pristine β-Si3N4(10-10), etch step CH3Cl(g) → CH3 (on 1 N) + Cl (on 1 Si), with the surface's N-Si parted (CH3Cl breaking its C-Cl bond), 1.32 nm² surface cell
functional: r²SCAN+rVV10
remark: charges from the smooth valence density
transition-state Bader charge q of the reacting nitrogen atom: -2.09 e
transition-state Bader charge q of the reacting silicon atom: 3.06 e
transition-state Bader charge q of the reacting carbon atom: -0.09 e
transition-state Bader charge q of the reacting chlorine atom: -0.58 e